DFT results

Within DFT-HSE06, N on O's site in amorphous InGaZnO4 (at an O site originally bonded to Ga at 1.92 Å, Zn at 2.00 Å, Ga at 2.11 Å, In at 2.25 Å) (remark: a learned potential made the glass; not checked against measurements, and a related check on crystals missed; a single hole may be bound too weakly; one site in one model) is found to have an effective U of the defect of -0.29 eV.